PBE gives neutral hydrogen at an interstitial site in hexagonal close-packed Ti (supercell size: 36 atoms) (remark: doubtful: the result may have an error that comes from the set-up or the analysis) an average DOS within approximately ±0.4 eV of the Fermi level of 1.245 states/eV per atom. PBE predicts that neutral aluminum on the vanadium site in ZrVAl6 (P4/mmm) (supercell size: 32 atoms) has an average DOS within approximately ±0.4 eV of the Fermi level of 0.490 states/eV per atom, a spin polarization near the Fermi level of 16.57 %, a total spin moment per cell of 3.975 Bohr magnetons and a maximum local spin moment of 1.472 Bohr magnetons. LAK predicts that V6As5P (P-62m) has an average DOS within approximately ±0.4 eV of the Fermi level of 0.646 states/eV per atom. PBEsol gives Ta2Si3C5 (R3m) an average DOS within approximately ±0.4 eV of the Fermi level of 0.301 states/eV per atom.